Task: estimate the PBE result for HfZrO4 in Pc (-0.5% uniaxial strain along [100]).
Answer: longest distance from Zr to its first shell of neighbours 2.291 Å and mean transverse strain 0.134 %